Simulation summary

With r²SCAN, we obtain for cubic AlP (+1.5% (111) biaxial strain) an E(ε) − E(0) of 5.693 meV per atom and a half-trace of the in-plane stress tensor (compression negative) of 2.898 GPa.

With rVV10, we obtain for CdCa2IBr5 (No. 8) (uniaxial strain ε = +2.4% along [010]) an E(ε) − E(0) of 1.943 meV per atom and a uniaxial normal stress (compression negative) of 0.788 GPa.

With GGA-PBEsol, we obtain for GaHg2AgTe4 (No. 121) (+1.2% (001) biaxial strain) an E(ε) − E(0) of 1.166 meV per atom and a half-trace of the in-plane stress tensor (compression negative) of 0.494 GPa.

Calculations on N (No. 194) (uniaxial strain ε = +3% along [11-20]) with r²SCAN+D3(BJ) yield an E(ε) − E(0) of -0.334 meV per atom and a uniaxial normal stress (compression negative) of 0.132 GPa.

Calculations on zinc blende ZnS (No. 216) ((111) biaxial strain, ε∥ = +1%, ε⊥ = 0) with PBEsol+D3 yield an E(ε) − E(0) of 1.867 meV per atom and a half-trace of the in-plane stress tensor (compression negative) of 1.999 GPa.

With rMS-RPBEl, we obtain for wurtzite BeO (+1% (10-10) biaxial strain) an E(ε) − E(0) of 1.905 meV per atom and a half-trace of the in-plane stress tensor (compression negative) of 4.628 GPa.

Calculations on Rb3BAs2 (No. 15) (+1.8% shear, axes [001] and [010]) with SevenNet-0 (machine-learned potential) (remark: doubtful: it relaxed to a cell whose proportions differ from the given one's by over 8%) yield an E(ε) − E(0) of 0.191 meV per atom and a shear stress of 0.094 GPa.

With MACE-MPA-0+D3(BJ) (machine-learned potential), we obtain for alpha-ZnP2 (P43212) (+1.5% shear strain between [001] and [100]) an E(ε) − E(0) of 0.416 meV per atom and a shear stress of 0.463 GPa.

Calculations on ordered CdS0.6Se0.4 (No. 119) (uniaxial strain ε = +1% along [001]) with GGA-PBEsol yield an E(ε) − E(0) of 0.216 meV per atom and a uniaxial normal stress (compression negative) of 0.270 GPa.

With GGA-PBEsol, we obtain for Ca3SiO (No. 74) ([010] axis strained by -3.6%, remaining dimensions unchanged) an E(ε) − E(0) of 11.99 meV per atom and a uniaxial normal stress (compression negative) of -5.585 GPa.

With PET-OMAD-S (machine-learned potential), we obtain for Ga4InAgS4Se4 (No. 111) (+2.25% shear, axes [110] and [001]) an E(ε) − E(0) of 0.742 meV per atom and a shear stress of 0.460 GPa.

With GGA-PBEsol, we obtain for ScLiK2I2Br4 (No. 87) ((110) biaxial strain, ε∥ = +1.5%, ε⊥ = 0) an E(ε) − E(0) of 1.875 meV per atom and a half-trace of the in-plane stress tensor (compression negative) of 0.618 GPa.

Calculations on Bi2LaO4Br (No. 123) (uniaxial strain ε = +0.8% along [100]) with vdW-DF3-opt1 yield an E(ε) − E(0) of 0.408 meV per atom and a uniaxial normal stress (compression negative) of 0.913 GPa.

Calculations on perovskite MgKF3 (+1.12% shear, axes [001] and [110]) with r²SCAN yield an E(ε) − E(0) of 0.275 meV per atom and a shear stress of 0.580 GPa.

Calculations on SiC (No. 12) (uniaxial strain ε = -3.6% along [100]) with GGA-PBEsol yield an E(ε) − E(0) of 18.01 meV per atom and a uniaxial normal stress (compression negative) of -14.75 GPa.

Calculations on O1-NiO2 (No. 164) (+1.5% shear, axes [11-20] and [0001]) with LDA+U (remark: doubtful: it relaxed to a cell whose proportions differ from the given one's by over 8%) yield an E(ε) − E(0) of 0.124 meV per atom and a shear stress of 0.315 GPa.

With r²SCAN, we obtain for monoclinic NiP2 (+1.5% (010) biaxial strain) an E(ε) − E(0) of 5.240 meV per atom and a half-trace of the in-plane stress tensor (compression negative) of 3.887 GPa.

Calculations on trirutile Ta2MgO6 (+3% (001) biaxial strain) with GGA-PBEsol yield an E(ε) − E(0) of 20.65 meV per atom and a half-trace of the in-plane stress tensor (compression negative) of 9.298 GPa.

Calculations on Zn3CdSeTe3 (No. 38) (+0.5% (010) biaxial strain) with GGA-PBEsol yield an E(ε) − E(0) of 0.398 meV per atom and a half-trace of the in-plane stress tensor (compression negative) of 0.455 GPa.

Calculations on Al2InBN4 (No. 111) (+3% (001) biaxial strain) with optB88-vdW yield an E(ε) − E(0) of 17.36 meV per atom and a half-trace of the in-plane stress tensor (compression negative) of 8.691 GPa.

Calculations on Al2O3 (No. 36) (+3% (001) biaxial strain) with GGA-PBEsol yield an E(ε) − E(0) of 16.96 meV per atom and a half-trace of the in-plane stress tensor (compression negative) of 6.968 GPa.

With rVV10, we obtain for Zr4HfS3Se7 (No. 156) (uniaxial strain ε = +3% along [11-20]) an E(ε) − E(0) of 7.044 meV per atom and a uniaxial normal stress (compression negative) of 2.939 GPa.

With rVV10, we obtain for ZrHfS3Te (No. 8) (+0.75% (100) biaxial strain) an E(ε) − E(0) of 1.017 meV per atom and a half-trace of the in-plane stress tensor (compression negative) of 0.891 GPa.

With TPSS, we obtain for ordered Mg0.5Cd0.5S (No. 115) ((001) biaxial strain, ε∥ = -3.6%, ε⊥ = 0) an E(ε) − E(0) of 25.37 meV per atom and a half-trace of the in-plane stress tensor (compression negative) of -4.939 GPa.